Computed values

Ca2NiZn2 in Ibam, no. 72 | r²SCAN | E_f: -0.18 eV/atom
YMnRhGe2 in I-4m2, no. 119 | r²SCAN | mean Bader charge on yttrium atoms: 1.71 e | mean Bader charge on manganese atoms: 0.61 e | mean Bader charge on rhodium atoms: -0.88 e | mean Bader charge on germanium atoms: -0.72 e
SrHfPd2 in P4/mmm, no. 123 | r²SCAN | G-modulus: 32.9 GPa | elastic modulus (E): 87.1 GPa | Poisson's ratio ν: 0.32 | volumetric mass density: 9.17 g/cc | inverse volume compressibility: 82.0 GPa | A_U: 0.34
Hf2Nb4C3As3 in C2/c, no. 15 | r²SCAN | Hf 5d contribution to N(E_F) in states per eV per Hf atom: 0.24 | Nb 4d contribution to N(E_F) in states per eV per Nb atom: 0.48 | C 2p contribution to N(E_F) in states per eV per C atom: 0.067 | As 4s contribution to N(E_F) in states per eV per As atom: 0.011 | As 4p contribution to N(E_F) in states per eV per As atom: 0.089